crystal & space group & system & functional & result \\
\hline
monoclinic Mo$_3$WSeTe$_7$ & Pm & - & r2SCAN+rVV10 & DOS within ~0.4 eV of E$_F$ 0.273 states/eV per atom \\
hexagonal ordered W$_{0.25}$Mo$_{0.75}$S$_2$ & P$\bar{6}$m2 & +1.5% uniaxial strain parallel to [11$\bar{2}$0] & r²SCAN & theoretical minimum vertical band gap 1.609 eV \\